RuFeCoGa (F-43m)
functional: PBEsol+DMFT
maximum dynamically screened moment of a d shell in the paramagnetic state: 2.619 Bohr magnetons
largest instantaneous d-shell magnetic moment: 2.830 Bohr magnetons

V3Se2 (I4/mmm)
functional: PBEsol+DMFT
maximum dynamically screened moment of a d shell in the paramagnetic state: 0.191 Bohr magnetons
largest instantaneous d-shell magnetic moment: 1.895 Bohr magnetons
quasiparticle mass enhancement 1/Z: 1.289

tetragonal spinel GeCu2O4
functional: PBEsol+DMFT
maximum dynamically screened moment of a d shell in the paramagnetic state: 0.857 Bohr magnetons
largest instantaneous d-shell magnetic moment: 0.940 Bohr magnetons

6H-ZnS (P6_3mc), Ti(Zn) center (site 1 of 3), 1/18 substitution
functional: PBEsol+DMFT
maximum dynamically screened moment of a d shell in the paramagnetic state: 1.909 Bohr magnetons
largest instantaneous d-shell magnetic moment: 2.088 Bohr magnetons

BaPd6Si4 (P-6m2), neutral Pd vacancy (11-fold site), 33-atom cell
functional: PBEsol+DMFT
maximum dynamically screened moment of a d shell in the paramagnetic state: 0.025 Bohr magnetons
largest instantaneous d-shell magnetic moment: 0.742 Bohr magnetons

CoPt2Pd (P4/mmm)
functional: PBEsol+DMFT
maximum dynamically screened moment of a d shell in the paramagnetic state: 1.442 Bohr magnetons
largest instantaneous d-shell magnetic moment: 1.854 Bohr magnetons
quasiparticle mass enhancement 1/Z: 2.409

VCo3 (R-3m), (0001) face, film thickness 8.0 Å
functional: PBEsol+DMFT
maximum dynamically screened moment of a d shell in the paramagnetic state: 0.486 Bohr magnetons
largest instantaneous d-shell magnetic moment: 1.962 Bohr magnetons
quasiparticle mass enhancement 1/Z: 1.693

Fe5RhPt2 (I4/mmm)
functional: PBEsol+DMFT
maximum dynamically screened moment of a d shell in the paramagnetic state: 2.165 Bohr magnetons
largest instantaneous d-shell magnetic moment: 2.576 Bohr magnetons

TaRh3 (P6_3/mmc), (0001) face, film thickness 4.4 Å
functional: PBEsol+DMFT
maximum dynamically screened moment of a d shell in the paramagnetic state: 0.129 Bohr magnetons
largest instantaneous d-shell magnetic moment: 1.267 Bohr magnetons
quasiparticle mass enhancement 1/Z: 1.189

ZrMnGa5 (P4/mmm), Al(Ga) center (12-fold site), 1/20 substitution
functional: PBEsol+DMFT
maximum dynamically screened moment of a d shell in the paramagnetic state: 1.097 Bohr magnetons
largest instantaneous d-shell magnetic moment: 2.175 Bohr magnetons

LaTiPO (P4/nmm)
functional: PBEsol+DMFT
maximum dynamically screened moment of a d shell in the paramagnetic state: 0.209 Bohr magnetons
largest instantaneous d-shell magnetic moment: 1.620 Bohr magnetons

Mo3VS6Se2 (P-6m2)
functional: PBEsol+DMFT
maximum dynamically screened moment of a d shell in the paramagnetic state: 0.509 Bohr magnetons
largest instantaneous d-shell magnetic moment: 1.845 Bohr magnetons

LaCuO3 (R-3c), neutral Cu vacancy, 40-atom cell
functional: PBEsol+DMFT
maximum dynamically screened moment of a d shell in the paramagnetic state: 0.072 Bohr magnetons
largest instantaneous d-shell magnetic moment: 0.937 Bohr magnetons

FeAs4 (C2/m), (001) face, film thickness 13.9 Å
functional: PBEsol+DMFT
maximum dynamically screened moment of a d shell in the paramagnetic state: 0.214 Bohr magnetons
largest instantaneous d-shell magnetic moment: 1.647 Bohr magnetons
quasiparticle mass enhancement 1/Z: 1.200

Rh2Al2Ge (C2/m)
functional: PBEsol+DMFT
maximum dynamically screened moment of a d shell in the paramagnetic state: 0.033 Bohr magnetons
largest instantaneous d-shell magnetic moment: 1.129 Bohr magnetons
quasiparticle mass enhancement 1/Z: 1.049

Rh2Pd3 (R-3m)
functional: PBEsol+DMFT
maximum dynamically screened moment of a d shell in the paramagnetic state: 0.197 Bohr magnetons
largest instantaneous d-shell magnetic moment: 1.350 Bohr magnetons
quasiparticle mass enhancement 1/Z: 1.232

Rb2PdCl3I (Amm2)
functional: PBEsol+DMFT
maximum dynamically screened moment of a d shell in the paramagnetic state: 0.012 Bohr magnetons
largest instantaneous d-shell magnetic moment: 0.801 Bohr magnetons

Co2B (I4/mcm), Si(Co) center, x_Si = 25%
functional: PBEsol+DMFT
maximum dynamically screened moment of a d shell in the paramagnetic state: 0.239 Bohr magnetons
largest instantaneous d-shell magnetic moment: 1.402 Bohr magnetons

BaFeCuGa5 (C2/m)
functional: PBEsol+DMFT
maximum dynamically screened moment of a d shell in the paramagnetic state: 0.856 Bohr magnetons
largest instantaneous d-shell magnetic moment: 1.875 Bohr magnetons
quasiparticle mass enhancement 1/Z: 1.630

Ni5Cu4 (I4/mmm), (001) surface, 5.2 Å film
functional: PBEsol+DMFT
maximum dynamically screened moment of a d shell in the paramagnetic state: 0.687 Bohr magnetons
largest instantaneous d-shell magnetic moment: 1.025 Bohr magnetons
quasiparticle mass enhancement 1/Z: 4.446

LuCu2O4 (I41/a)
functional: PBEsol+DMFT
maximum dynamically screened moment of a d shell in the paramagnetic state: 0.332 Bohr magnetons
largest instantaneous d-shell magnetic moment: 0.862 Bohr magnetons
quasiparticle mass enhancement 1/Z: 2.104

TiAuZn2 (Fm-3m)
functional: PBEsol+DMFT
maximum dynamically screened moment of a d shell in the paramagnetic state: 0.652 Bohr magnetons
largest instantaneous d-shell magnetic moment: 1.902 Bohr magnetons
quasiparticle mass enhancement 1/Z: 1.494

VFePtPd (I-4m2)
functional: PBEsol+DMFT
maximum dynamically screened moment of a d shell in the paramagnetic state: 2.178 Bohr magnetons
largest instantaneous d-shell magnetic moment: 2.564 Bohr magnetons

Sr2Fe2OSe2F2 (I4/mmm), (100) face, film thickness 4.0 Å
functional: PBEsol+DMFT
maximum dynamically screened moment of a d shell in the paramagnetic state: 3.802 Bohr magnetons
largest instantaneous d-shell magnetic moment: 3.831 Bohr magnetons